Simulation summary

anatase TiO2 with 1 Si for Ti in 8 formula units, (101) film at -2% biaxial strain, space group Cm, the ideal anatase cell's axes, single domain at 0 K and fixed strain | PBEsol (remark: the same calculation in r2SCAN+rVV10 missed its lab check) | permittivity between fields of ±1 MV/cm (normal to the film): 45.9 | polarization induced by 1 MV/cm (normal to the film, in the stiffer sense): 3.96 μC/cm² | energy density stored at 1 MV/cm (normal to the film, in the stiffer sense): 1.97 J/cm³